Calculated properties

At the scalar-relativistic r²SCAN level, an isolated pair of neutral Cs and Pb atoms (lowest electronic state found, positive if the Pb end is positive) shows a dipole moment (0.9 Å apart) of 0.54 D, a dipole moment (1 Å apart) of -1.43 D, a dipole moment (1.1 Å apart) of -2.78 D, a dipole moment (1.2 Å apart) of -3.78 D, a dipole moment (1.3 Å apart) of -4.55 D and a dipole moment (1.4 Å apart) of -5.11 D.
At the r²SCAN+rVV10 level, the band of the bend of CH bonded to two C (the 4th highest in wavenumber of 6 such; 2 modes per cell) at the reacting site after the step O-H* + SiPh(OMe)3 → O-SiPh(OMe)2* + MeOH on amorphous SiO2 slab bearing 4.1 OH per square nanometer of surface (1.5 nm² supercell) (remark: such values missed their lab check in r2SCAN+rVV10; one small patch, and a learned potential made the glass; the product may have lower forms) shows a harmonic wavenumber (intensity-weighted mean) of 1026 cm-1 and a harmonic wavenumber with D in place of H of 845 cm-1.
According to r²SCAN+rVV10, a C atom (in C2H6N; bonded to 3 H and N; 2.1 Å above the adsorbate-free surface's top heavy atom) of reacted Sn(NMe2)4 (split into C6H18N3Sn (on Si) and C2H6N (on Si)) on adsorbate-free Si(100) with buckled Si-Si dimers in a p(2×2) arrangement (surface concentration Γ = 0.85 nm⁻²) (remark: other products may be lower) has a shortest bond length C-H of 1.09 Å, a longest bond length C-H of 1.10 Å and a bond length C-N of 1.45 Å.
At the r²SCAN-D4//ωB97X-D3(BJ) level, the gas-phase dissociative electron attachment e⁻ + SnMe(OMe)3 → SnMe(OMe)2⁻ + OCH3 (remark: not checked against measurements) shows a thermochemical threshold energy at 0 K of 0.66 eV.
According to HSE06 on r²SCAN geometries, an O atom (neighbours Zn at 2.03 Å (which has 4 O), Zn at 2.05 Å (4 O), In at 2.16 Å (5 O), In at 2.26 Å (5 O); 2.39 Å from the defect) at interstitial H (charge 0; as H on metal; nearest metals Zn at 1.7 Å, Zn at 1.8 Å, In at 3.0 Å, Zn at 3.1 Å and Ga at 3.5 Å) in amorphous InGaZnO4 with a low mass density of 5.24 g cm⁻³ (remark: a learned potential made the glass; the structure isn't a minimum in HSE06; this form is never the stable one in HSE06) has an isotropic ¹⁷O hyperfine coupling of -37.9 MHz, a principal ¹⁷O hyperfine value (smallest in size) of -14.5 MHz, a principal ¹⁷O hyperfine value (middle in size) of -14.8 MHz and a principal ¹⁷O hyperfine value (largest in size) of -84.4 MHz.
According to a mean-field microkinetic model on r²SCAN+rVV10//rev-vdW-DF2 (worse than guessing on published processes), ruthenium thermal ALD on the Ru(0001) surface by alternating Ru(TMM)(CO)3 and H2O pulses (doses: 10 Pa for 2 s then 100 Pa for 10 s, with 5 s purges, tmm: trimethylenemethane) (remark: this model missed its lab check; the model has no sink for the precursor's carbon, so any that stays limits growth; self-limited growth, with solid C favoured) has a net Ru growth per cycle (300 °C) of 2.9 atoms/nm².
At the r²SCAN on r²SCAN+rVV10 geometries level, one Kr atom in Al2O3 with an amorphous structure (passing through a ring of 5 Al and 5 O at one periodic cell's bottleneck, centred 1.22 Å from the nearest atom of the undisturbed structure, closest contact 2.44 Å between Kr of the gas and O of the glass) (remark: not checked against measurements; a learned potential made the glass; bonds of the glass change) shows a barrier to permeation (highest point of the easiest path through the glass, relative to the free gas) of 5.98 eV and a barrier to diffusion (highest point of the easiest path through the glass, relative to the lowest site) of 3.38 eV.
At the HSE06 on r²SCAN geometries level, an O atom (bonded to 1 Ga and 2 Zn; to 1 Ga and 3 Zn without the defect; 2.60 Å from the defect) at an O vacancy (charge +2; the missing O was bonded to 1 In, 1 Ga and 2 Zn; nearest metals Zn at 2.0 Å, Zn at 2.3 Å, In at 2.6 Å, Ga at 2.6 Å and In at 3.3 Å) in amorphous In-Ga-Zn oxide (In:Ga:Zn = 3:1:2) (remark: such values missed their lab check; a learned potential made the glass; the sign means little, as η is near 1) shows a quadrupole coupling C_Q of ¹⁷O of -4.37 MHz.
According to r2SCAN meta-GGA, an O atom (bonded to 3 In and 1 Ga; 2.54 Å from the defect) at interstitial H (charge -1; as H on metal; nearest metals Ga at 1.6 Å, In at 2.1 Å, Ga at 2.9 Å, Ga at 3.3 Å and Ga at 3.7 Å) in amorphous In-Ga-Zn oxide (In:Ga:Zn = 2:1:1) (remark: such values missed their lab check; a learned potential made the glass; usually not the lowest form at this charge; includes a lasting rearrangement of the glass) has a quadrupole coupling C_Q of ¹⁷O of 4.04 MHz and a field-gradient asymmetry η of 0.67.
According to rev-vdW-DF2//r²SCAN+rVV10, PH3 on the monoclinic HfO2(-111) facet, hydroxylated with 2.3 terminal and 2.3 bridging OH per nm² and carrying 2.3 H2O per nm² (adsorbed without dissociation, 0.76/nm²) (remark: not checked against measurements) has an adsorption energy (negative if bound) of -0.56 eV.
According to optB88-vdW//rev-vdW-DF2, the reaction CF* → C* + F* on Mo(110) (remark: not checked against measurements) has a reaction energy (each species adsorbed separately) of -1.52 eV.
At the RPBE + a Boltzmann size-effect model level, RuSb (Pnma, orthorhombic) (grain-boundary-free, perfectly rough surfaces (p = 0), orientationally averaged) (remark: not checked against measurements; its bulk resistivity comes from a calculation that missed its lab check) shows a thin-film resistivity at 295 K (5 nm thick) of 94.3 μΩ cm, a thin-film resistivity at 295 K (10 nm thick) of 87.0 μΩ cm, a thin-film resistivity at 295 K (20 nm thick) of 83.6 μΩ cm and a thin-film resistivity at 295 K (50 nm thick) of 81.6 μΩ cm.
At the ωB97M-V//ωB97X-D3(BJ) level, gaseous V(OMe) (name: methoxovanadium) shows a V 4s share of the orbital emptied by vertical ionization of 69 %, a V 3d share of the orbital emptied by vertical ionization of 21 %, a share of the orbital emptied by vertical ionization that lies outside the free atoms' occupied shells of 7 % and a root-mean-square radius of the orbital emptied by vertical ionization of 1.8 Å.
According to r²SCAN+rVV10, the reaction Si-C + H2O → Si-OH + H-C of one molecule with one Si-C bond in hydrogenated amorphous silicon carbonitride (a-SiCN:H, 21 at.% H, Si46N32C26H28 cell) (at one 2.08 Å bond picked as typical, with the attacked Si bonded to 1 H, 1 N and 2 C, and the leaving C to 1 H and 3 Si at angles of 93°, 120° and 138° to the bond, in the product) (remark: the glass is a bond-switching model; other bonds change too) has a Bader charge of the attacked Si of 2.93 e, a Bader charge of the leaving C of -1.46 e, a Bader charge of the molecule's O of -1.50 e and a Bader charge of the transferred H of -0.02 e.
According to DFT (PBEsol), Si-doped t-Hf0.5Zr0.5O2 (P42/nmc, 6.25% Si on cation sites) (epitaxially strained to the (111) plane of the polar phase at +3% biaxial strain, in its own lowest-energy orientation, single Hf15Zr15Si2O64 SQS) (remark: the same calculation in r2SCAN+rVV10 missed its lab check; the tetragonal cell is distorted, and is tetragonal only on average) has a mean static permittivity (at fixed strain) of 29.6, a static permittivity normal to the film (at fixed strain, with its fourfold axis at about 55° to the film's normal) of 23.5, a lowest principal static permittivity (at fixed strain) of 21.4, a middle principal static permittivity (at fixed strain) of 27.5 and a highest principal static permittivity (at fixed strain) of 39.9.
At the ωB97M-V//ωB97X-D3(BJ) level, electron-impact ion-pair formation of Fe⁺ and S⁻ from gas-phase FeS (remark: not checked against measurements; a ground state's spin is unsure) shows a thermochemical threshold energy at 0 K of 8.96 eV.
According to CCSD(T)//ωB97X-D3(BJ), the electron-induced loss of a singly charged hydrogen cation from gas-phase HfH2 leaving neutral HfH and 2 free electrons (remark: not checked against measurements) has a thermochemical threshold energy at 0 K of 16.44 eV.
According to HSE06 hybrid DFT, the P_Si–C_N pair in beta-trisilicon tetranitride (most favourable atomic arrangement for each defect charge) (remark: not checked against measurements) has a relaxation volume (charge 0) of 0.0 Å³, a slope of the formation energy with tensile biaxial strain in the (001) plane (charge 0) of 13 meV/%, a slope of the formation energy with tensile strain under uniaxial stress along [100] (charge 0, minimum over orientations) of -21 meV/% and a slope of the formation energy with tensile strain under uniaxial stress along [100] (charge 0, maximum over orientations) of 47 meV/%.
According to LAK on r²SCAN geometries, an O atom (neighbours Ga at 1.97 Å (which has 5 O), Zn at 2.06 Å (5 O), In at 2.11 Å (5 O), In at 2.24 Å (6 O); 2.59 Å from the defect) at an O vacancy (charge 0; the missing O was bonded to 3 In and 1 Zn; nearest metals In at 1.5 Å, Zn at 1.8 Å, In at 2.3 Å, In at 2.9 Å and Zn at 3.3 Å) in amorphous In-Ga-Zn-O (In:Ga:Zn = 5:1:6) (remark: such values missed their lab check; a learned potential made the glass) has a quadrupole coupling C_Q of ¹⁷O of -2.21 MHz and a field-gradient asymmetry η of 0.84.
According to transition-state theory on rev-vdW-DF2 on r²SCAN+rVV10 geometries, an individual Cl atom on a suspended single-layer h-BN membrane with an isolated boron monovacancy (remark: not checked against measurements; rough, by a factor of ten or more; no tunnelling) has a log10 of the rate of crossing the barrier through the sheet in s⁻¹ (from where it lands, 25 °C) of -18.8 and a log10 of the rate of crossing the barrier through the sheet in s⁻¹ (from where it lands, 400 °C) of -1.5.
At the r²SCAN-D4//ωB97X-D3(BJ) level, the gas-phase dissociation Mg(NH2)(OiPr) → Mg(OiPr) + NH2 (remark: not checked against measurements) shows a bond dissociation energy at 0 K of 3.28 eV.
At the CCSD(T)//ωB97X-D3(BJ) level, gaseous Si(vinyl) (name: vinylsilicon) (remark: not checked against measurements) shows a vertical ionization energy of 7.00 eV, an adiabatic ionization energy of 6.80 eV, a vertical electron affinity of 1.05 eV, an adiabatic electron affinity of 1.11 eV and an anion vertical detachment energy of 1.12 eV.
According to PBE0-D3(BJ), gaseous ZnCl(O2CH) has a Zn-Cl distance (centre to ligand) of 2.080 Å, a Zn-O distance (centre to ligand) of 2.017 Å, an intrinsic atomic orbital charge on the central Zn of 1.40 e and a Bader charge on the central Zn of 1.23 e.
At the transition-state theory on optB88-vdW//r²SCAN+rVV10 level, the reaction C5HF6O2* + H2 → Hhfac + H* at a full inhibitor layer of hexafluoroacetylacetone (enol) (bound by Hhfac → C5HO2F6* + ½ H2; 2.7 per nm²) on bare Cu(111) (1.48 nm² cell, gas at 10 Pa) (remark: r2SCAN+rVV10 missed its lab check on layers' densities and losses; a lower path may exist) shows a log10 of the reverse rate constant in s⁻¹ (250 °C) of 5.1 and a log10 of the reaction probability per collision (250 °C) of -8.7.
According to r²SCAN + T-matrix and Boltzmann transport, Bi_Si in zinc blende Ge0.5Si0.5 (ordered structure, +1 charge state, defect concentration 1×10²⁰ cm⁻³, electron-phonon scattering neglected) (remark: this method missed its lab check on dopants that give free carriers; the real, disordered material conducts heat much less well) has a lattice thermal conductivity at 300 K (free paths limited by boundaries to 20 nm) of 8.01 W/(m K), a lattice thermal conductivity at 300 K (free paths limited by boundaries to 100 nm) of 16.2 W/(m K) and a lattice thermal conductivity at 300 K (free paths limited by boundaries to 1000 nm) of 25.1 W/(m K).
At the B2GP-PLYP-D3(BJ)//ωB97X-D3(BJ) level, the reaction CH3CO(g) → CO(g) + CH3(g) (parent molecule: acetyl radical) (remark: not checked against measurements) shows a bond dissociation energy at 0 K of 0.47 eV.
At the rev-vdW-DF2 level, Al(N(CH3)2)Cl* → Al(N(CH3)2)* + Cl* on Al-terminated RuAl(100) (remark: this method missed its lab check) shows an activation barrier from the adsorbed reactant of 0.43 eV.
According to harmonic transition-state theory on RPBE//rev-vdW-DF2, the surface reaction CH3CCHC_ads → CH2CCHC_ads + H_ads on NiSi(111), Ni/Si termination has a log10 of the forward rate constant in s⁻¹ (200 °C) of -3.3, a log10 of the forward rate constant in s⁻¹ (300 °C) of -0.7, a log10 of the forward rate constant in s⁻¹ (400 °C) of 1.2 and a log10 of the backward rate constant in s⁻¹ (300 °C, per site at unit coverages) of 2.9.
At the DFT-LDA level, cation–anion codoped Pca2₁ HfO2 (V on 12.5% of cation sites, N on 6.25% of anion sites) (zero pressure, single Hf28V4O60N4 SQS realization, uniform (no nucleation or domain walls) switching through the tetragonal phase) (remark: the same calculation in r2SCAN+rVV10 missed its lab check; the tetragonal structure is distorted; real films switch at far lower fields) shows an intrinsic coercive field from the path's steepest slope (forward) of 25.8 MV/cm and an intrinsic coercive field from the path's steepest slope (backward) of 23.5 MV/cm.
At the HSE06 on r²SCAN geometries level, an O atom (bonded to 2 In and 1 Ga; to 2 In, 1 Ga and 1 Zn without the defect; 2.26 Å from the defect) at an O vacancy holding two H (charge +2; as one H on metal and a hydroxyl; the missing O was bonded to 2 In, 1 Ga and 1 Zn; nearest metals Zn at 1.9 Å, In at 2.2 Å, Ga at 2.4 Å, In at 2.6 Å and Zn at 3.2 Å) in amorphous In-Ga-Zn-O (In:Ga:Zn = 2:1:2) (remark: such values missed their lab check; a learned potential made the glass) shows a quadrupole coupling C_Q of ¹⁷O of 5.01 MHz.
At the scalar-relativistic r²SCAN level, the Sr–Ba pair (neutral atoms, isolated) (most stable electronic state found) shows a highest occupied orbital energy (3.75 Å apart) of -2.65 eV.